DFT results

Compound & Space group & Theory & Remark & Enthalpy of mixing ΔH_mix from the R-3m end members AgBiSe2 and AgBiS2 [meV per atom] \\
\hline
Ag2Bi2SeS3 & R-3m & PBEsol & doubtful: the cell and its end members may not have kept one structure & 8.406 \\
AgBiSeS & P2/m, no. 10 & PBEsol & - & 10.27 \\